Calculated properties

compound  case  theory  remark  binding energy (positive if bound) relative to interstitial F 5.2 Å into the amorphous Al2O3 (Fermi level at the VBM of bixbyite In2O3) [eV]  binding energy (positive if bound) relative to interstitial F 5.2 Å into the amorphous Al2O3 (Fermi level at mid-gap of bixbyite In2O3) [eV]  binding energy (positive if bound) relative to interstitial F 5.2 Å into the amorphous Al2O3 (Fermi level at the CBM of bixbyite In2O3) [eV]
an O vacancy with added F near the interface of amorphous Al2O3 on bixbyite In2O3(001)  1.9 Å into the amorphous Al2O3 from interface 1  hybrid DFT (HSE06)  one site in one model; includes a wider rearrangement of the stack; a lower structure may be missing; not checked against measurements  -0.30  1.05  1.05